WPt$_{5}$ (P$\bar{6}$2m, hexagonal) (at p = 3 GPa) was studied in r2SCAN, where its lowest Γ-point phonon frequency excluding acoustic modes (imaginary reported as negative) equals 76.08 cm-1.
Ca$_{2}$AuGa$_{3}$ (Cm, monoclinic) was studied in PET-OMat-S (machine-learned potential), where its lowest Γ-point phonon frequency excluding acoustic modes (imaginary reported as negative) equals 69.22 cm-1.